Computed values

With r2SCAN on r2SCAN+rVV10 geometries, we obtain for a surface Zr atom (bonded to 7 O; 1.5 Å below the surface's top heavy atom; one of 4 alike) of hydroxylated monoclinic ZrO2(001), with 7.5 bridging OH per nm² a ground-state QTAIM charge of Zr of 2.65 e and a Q_Bader of Zr (final state, incl. core-hole charge) of 2.71 e.